First-principles data

* WMoS2Se2, nanosheet, uniaxial ε = +0.8% along the shortest lattice translation: PBE electron affinity 4.03 eV
* BiSb3Se4Te2, nanosheet, in-plane ε_xx = ε_yy = +1.6%: PBEsol electron affinity 5.05 eV
* MgO, nanosheet: r2SCAN electron affinity 1.65 eV
* SbAsN2, sheet, +2.25% biaxial strain in its plane: HSE06@PBE electron affinity 2.82 eV
* MoW3S2Se6, nanosheet, in-plane ε_xx = ε_yy = +1%: PBE (remark: doubtful) electron affinity 3.90 eV
* GeSe, sheet, -1% biaxial strain in its plane: HSE06@PBE electron affinity 3.08 eV
* GaTe, nanosheet: PBEsol electron affinity 3.82 eV
* Pb2Sn2I7Br, sheet: HSE06 (remark: doubtful) electron affinity 3.87 eV
* Sn3GeSSe7, nanosheet: PBE (remark: doubtful) electron affinity 5.36 eV
* SnPtSe4, nanosheet: HSE06@PBE electron affinity 4.43 eV
* GeS, sheet, +3% biaxial strain in its plane: PBEsol electron affinity 3.38 eV
* Mo3S4Se2, sheet, -0.5% biaxial strain in its plane: r2SCAN (remark: doubtful) electron affinity 4.48 eV
* ZrSe2, nanosheet, uniaxial ε = +2.4% along the shortest lattice translation: PBE electron affinity 5.11 eV
* BiSb5Se9, nanosheet, +0.8% in-plane uniaxial strain perpendicular to the shortest lattice vector: HSE06@PBE electron affinity 4.69 eV
* InAsSTe2, sheet, on the lattice of InSbSTe2: PBE (remark: doubtful) electron affinity 5.76 eV
* BiSbSe3, sheet: PBEsol electron affinity 5.01 eV